[r2SCAN] Cr at the Ru(0001)/Si-terminated 3C-SiC(111) coincidence interface, solute replacing the most compressed Ru atom, one per 0.76 nm², 4:3 surface-cell coincidence, 30° rotation, strain on SiC 1.4% and 1.4% (remark: not checked against measurements; an idealized interface, with no sites tried inside the SiC): segregation energy from substitutional solution in bulk ruthenium (negative when the solute is bound) = -0.06 eV
[r²SCAN on r²SCAN+rVV10 geometries] freestanding polar orthorhombic (Pmn2_1) HfO2 (011) slab with 5 cation layers, Miller indices referred to a 3.4 × 5.1 × 3.8 Å cell, NH substituted for O, 2 per 43 Å² surface cell on each side (remark: not checked against measurements; includes the effect of the field from its faces' net charge; it may have no barrier to the lower form; rough, as the bare film leaves this phase; only metastable): energy per O-to-NH exchange on the clean film by reaction with NH3 and loss of H2O (products minus reactants) = 2.066 eV
[HSE06 (relaxed in HSE06)] H_i in a-In-Ti-O (In:Ti = 5:1) (remark: a learned potential made the glass; the activation energy is too high, to judge by measurements on In-Ga-Zn oxides): standard deviation among samples of the long-range migration barrier measured from the deepest site, charge +1 = 0.16 eV
[HSE06] N vacancy plus H close to the interface between HfO2 and the (0001) face of GaN, 1.5 Å from the HfO2/Ga-face GaN(0001) interface (interface 1), on the GaN side (remark: one site in one model; its depth differs with its charge): total spin magnetization in charge state 0 = 0.00 Bohr magnetons, length of the shortest bond formed by the H atom, with Ga, charge state 0 = 1.699 Å, net atomic charge on the H atom from IAO population analysis, charge state 0 = -0.21 e
[r2SCAN] antipolar orthorhombic (Pbca) ZrO2 with S on 1.56% of the anion sites, stress-free, Zr32O63S cell (remark: not checked against measurements): energy relative to the polar o-phase (Pca2_1) = -12.5 meV per formula unit
[HSE06 on r²SCAN geometries] amorphous-phase In2O3, In atom (bonded to 6 O; 2.37 Å from the defect) at an O vacancy (charge +2; the missing O was bonded to 4 In; nearest metals In at 2.4 Å, In at 2.4 Å, In at 2.4 Å, In at 2.5 Å and In at 3.1 Å) (remark: such values missed their lab check, which had only other elements; a learned potential made the glass): ¹¹⁵In NQCC (C_Q) = -110 MHz
[G0W0@ωB97X-D3(BJ)//ωB97X-D3(BJ)] gaseous SnF3(NH2), name: amidotrifluorotin (remark: not checked against measurements): ionisation energy of occupied level 8, counted from the highest, degenerate levels grouped = 18.9 eV, ionisation energy of occupied level 9, counted from the highest, degenerate levels grouped = 28.0 eV, ionisation energy of occupied level 10, counted from the highest, degenerate levels grouped = 36.3 eV
[r2SCAN] monoclinic ZrO2 in P21/c, C on O's site, on the O site with 3 Zr neighbours at a mean 2.09 Å, net spin 1 μB at charge +5 and 0 μB at charge +4, in a metastable form at charge +5 (remark: it has rearranged away from the named sites; one charge is never the lowest (negative U); the host also self-traps holes; from an extrapolated curve; such barriers missed their lab check, and real ones can be far lower): classical thermal barrier for hole capture from the 1D configuration-coordinate model, starting charge state +4 = 0.46 eV, non-radiative hole-capture barrier by Marcus theory, starting from charge state +4 = 0.22 eV
[r²SCAN+rVV10] bare Re(0001), reaction SiH4 → SiH3* + H* (dissociative adsorption), 1.05 nm² cell (remark: not checked against measurements): binding energy before reaction (negative if bound) = -3.13 eV, reaction energy relative to the separated reactants = -3.35 eV, reaction energy for the lowest-energy site found, from separated reactants to product = -3.43 eV
[PBEsol on r²SCAN+rVV10 geometries] freestanding ZrO2 membrane with (101) faces and 6 cation layers, derived from the tetragonal P42/nmc polymorph, indexed on a 3.6 × 3.6 × 5.2 Å cell, with 2 H2O taken up on each face, doped with 1 La for Zr and 1 interstitial H per 45 Å² cell, dopants in the second cation layer (remark: not checked against measurements): solution energy relative to hexagonal La2O3, H2O and monoclinic ZrO2 = -0.522 eV per La
[PBEsol on HSE06 geometries] cubic GaAs, point defect Pd_Ga, charge -1, spin 1, about C3v symmetry, nucleus: As with 3 Ga at 2.41 Å and 1 Pd at 2.46 Å, 2.46 Å from the atom with the most spin (remark: the ground state is unsure; sensitive to the k-mesh): quadrupole coupling constant e²qQ/h of ⁷⁵As = -72.2 MHz, Voronoi atomic spin population ρ = 0.031 electrons
[HSE06] c-Si, (Au_Si + Ga_Si) complex, most stable geometry for each charge state (remark: the spin is unsure): relaxation volume ΔV_rel of the 0 charge state = 7.5 Å³, slope of the defect formation energy versus biaxial strain in the (001) plane (tensile positive) for charge state 0 = -58 meV/%, rate of change of the formation energy with uniaxial-stress tensile strain along [110], q = 0, lowest value over orientations = -59 meV/%, dE_f/dε for uniaxial stress ∥ [110] (ε > 0 in tension, q = 0, max. over orientations) = 6 meV/%
[RPBE on r²SCAN geometries] ScAl in Pm-3m, Y on Sc's site (remark: not checked against measurements): heat of solution of yttrium (references: bulk Y and bulk Sc) = 0.21 eV
[PBEsol on r²SCAN+rVV10 geometries] freestanding Hf0.5Zr0.5O2 membrane with (111) faces and 10 cation layers, derived from the polar oIII polymorph (Pca2_1), polar c axis, layer-by-layer Hf/Zr ordering, no adsorbates (remark: not checked against measurements): relative energy of the parent bulk polymorph, referenced to bulk monoclinic P21/c = 55.2 meV per cation, vacuum level step across the film (positive-polarization side minus negative-polarization side) = -3.60 eV
[RPBE//r²SCAN+rVV10] amorphous form of ZrF4, reaction Zr(OCH3)3* + F* → Zr vacancy + ZrF(OCH3)3(g) at a top Zr atom (originally bonded to 6 F), lateral cell area of 1.39 nm² (remark: not checked against measurements; a state may be metastable; one site of one small amorphous model): ΔE_des of the etch product = 1.45 eV
[PBE0-D3(BJ) on r²SCAN+rVV10 geometries] vitreous GeO2, one He atom, at one cell's bottleneck, in a ring of 8 Ge and 8 O atoms, centred 2.24 Å from the nearest atom of the undisturbed glass, closest contact He to O 2.38 Å (remark: not checked against measurements; a learned potential made the glass): permeation barrier (highest point on the lowest-barrier path through the glass, relative to the free gas) = 0.16 eV, diffusion activation energy E_D (maximum along the most favourable pathway through the glass, measured from the most stable site) = 0.21 eV
[r2SCAN] amorphous oxide of In and Zn in the atomic ratio 2:1, Zn atom (bonded to 4 O; 2.66 Å from the defect) at an O vacancy holding one H (charge -1; as H on metal; the missing O was bonded to 3 In and 1 Zn; nearest metals In at 1.8 Å, In at 2.3 Å, Zn at 2.7 Å, In at 3.7 Å and In at 3.8 Å) (remark: not checked against measurements; a learned potential made the glass; it may ionize in a larger cell; metals trap two of the electrons, and in HSE06 such forms are almost never as stable as charge +1; without the cell's charged background, about 0.2 eV higher per unit of positive charge; with the core hole its sign may differ): Zn 1s XPS binding energy shift (initial-state approximation) referenced to the mean of all Zn sites in the defect-free film = 0.61 eV, initial-state ΔBE(Zn 1s) vs. the same atom without the defect = 0.37 eV
[PBEsol on HSE06 geometries] hafnon (HfSiO4), (Al_Si + N_O) complex, charge +1, spin 1/2, about C1 symmetry, nucleus: Hf with 8 O at 2.04 to 2.42 Å, 3.32 Å from the atom with the most spin (remark: this charge is never the stable one): Voronoi atomic spin population ρ = 0.006 electrons
[RPBE + harmonic transition-state theory on rescaled r²SCAN geometries and vibrations] Al3 Ru2 in I4/mmm, diffusion of interstitial phosphorus, (001) in-plane, fastest direction overall, P2 gas at 1 bar, extrapolated from infinite dilution assuming no compound forms (remark: not checked against measurements): log10 P (permeability in atoms/m/s, T = 100 °C) = -22.3, log10 P (permeability in atoms/m/s, T = 400 °C) = -4.7, log10 P (permeability in atoms/m/s, T = 800 °C) = 3.5
[LAK on r²SCAN geometries] amorphous oxide of Ga and Zn in the atomic ratio 1:1, O atom (bonded to 2 Ga and 1 Zn; 3.57 Å from the defect) at an O vacancy (charge 0; the missing O was bonded to 1 Ga and 2 Zn; nearest metals Zn at 1.4 Å, Ga at 1.7 Å, Zn at 1.9 Å, Ga at 3.1 Å and Ga at 3.4 Å) (remark: such values missed their lab check; a learned potential made the glass): ¹⁷O quadrupolar coupling constant C_Q = 4.00 MHz
[r²SCAN+rVV10//rev-vdW-DF2] reaction Cu(P(CH3)3)(acac)* + H* → Cu(P(CH3)3)* + Hacac* on Al/Cu-terminated θ-CuAl2(101), Hacac: acetylacetone (enol), acac: acetylacetonate (remark: this method puts whole depositions too far uphill): reaction energy with each species adsorbed separately = -0.11 eV
[HISS] β-Ga2O3 in C2/m, (Li_Ga + V_O) complex, 4 O around the Ga site (mean 1.84 Å) and 3 Ga around the O site (mean 1.91 Å), M = 1 μ_B for charge +1, 0 μ_B for charge 0: total mass-weighted distortion ΔQ (+1/0) = 2.59 amu^½ Å, maximum atomic displacement between charge states +1 and 0 = 0.18 Å
[r²SCAN ΔSCF on r²SCAN+rVV10 geometries] adsorbate-free Pd(111), I atom (bonded to 3 Pd of the surface; one of 2 alike) of reacted SiH2I2 (split into SiH (on Pd), H (on Pd) and 2 × I (on Pd)), at a coverage of 0.95/nm² (remark: its lab check passed, but had no case like this; other products may be lower): E_B(I 3d5/2) (E_F = 0, calibrated to one experimental line) = 619.23 eV
[PBEsol] Al3 Ir1 in P6_3/mmc, point defect V_Ir (remark: the same calculation in r2SCAN missed its lab check on diffusion in compounds; a lower path may exist; may depend on the cell's size; may not be converged with the cell's size; the crystal distorts easily, so it may depend on the cell): basal-plane migration energy = 2.91 eV, activated-state energy for defect transport parallel to the basal plane, measured from the unreconstructed structure = 2.81 eV, migration energy E_m (∥ c) = 2.92 eV, c-direction migration barrier E_m (reference: lowest metastable intermediate on the path) = 2.92 eV, activated-state energy for defect transport in the c direction, measured from the unreconstructed structure = 2.81 eV
[r2SCAN] 2Si+1Ga-backed N dangling-bond trap near Si3N4 on polar-face GaN, 1.3 Å into the amorphous Si3N4 from interface 1, the Ga face, (0001), of GaN against Si3N4, Fermi level at the VBM of GaN, against H2 molecules (remark: one site in one model; the carrier is trapped on other atoms nearby; not checked against measurements): E^f (q = 0), H-passivated site as reference = 2.03 eV
[optB86b-vdW] HfSSe/SnS2 heterobilayer (top/bottom) in AbC/CaB stacking, upper layer Se-Hf-S bottom to top, stacking notation starts at the bottom, capitals mark anions, common in-plane lattice imposed on the layers (remark: not checked against measurements): potential step (top vacuum minus bottom vacuum) = -65.7 mV
[r²SCAN+rVV10] van der Waals bilayer of WSSe in AbA BcB registry with the S sides of its two S-W-Se layers facing each other, in-plane lattice strained +2% along both axes, site letters run upward, cations lowercase and anions uppercase (remark: not checked against measurements): interlayer electron transfer (bottom to top) = 2.21 ×10¹² cm⁻²
[RPBE on r²SCAN geometries] Ru1 Ti1 in Pm-3m, point defect Ta_Ru (remark: not checked against measurements): heat of solution of tantalum (references: bulk Ta and bulk Ru) = 1.85 eV
[r²SCAN+rVV10] Br-substituted a-Al2O3 (initially bare, 2.7 O nm⁻² replaced, 2 Br for each), lateral cell area of 1.11 nm² (remark: a rebuilt layer, which a real surface needn't reach; from a provisional projection; one patch of a glass that a learned potential made): avg. ICOHP (Al–O back bonds, intact), before modification, surface Al binding 1 added Br = -5.80 eV, mean ICOHP of remaining aluminum–oxygen back bonds after the modification at surface Al attached to 1 added Br = -5.48 eV
[binary-encounter-Bethe (BEB) theory on G0W0 levels//ωB97X-D3(BJ)] gaseous NH, name: imidogen (remark: this method missed its lab check): peak electron-impact TICS = 2.15 Å²
[r²SCAN+rVV10] I41/amd TiO2 (anatase) as a freestanding (101) slab 6 cation layers thick, (2×1) slab cell, clean, 2 Sm-for-Ti substitution and 1 V_O per 39 Å² surface unit cell, dopants in the surface cation plane (remark: not checked against measurements): mean bond-vector displacement upon doping in cation plane 1 from the face nearest the dopants = 0.86 Å, mean bond-vector displacement upon doping in cation plane 2 from the face nearest the dopants = 0.29 Å, mean bond-vector displacement upon doping in cation plane 3 from the face nearest the dopants = 0.08 Å, mean bond-vector displacement upon doping in cation plane 4 from the face nearest the dopants = 0.04 Å, mean bond-vector displacement upon doping in cation plane 5 from the face nearest the dopants = 0.02 Å, mean bond-vector displacement upon doping in cation plane 6 from the face nearest the dopants = 0.01 Å
[DD-RSH-CAM] O3 W1 in P2_1/c, point defect N_i (remark: this charge state isn't settled): shortest N–O bond length, q = +5 = 1.19 Å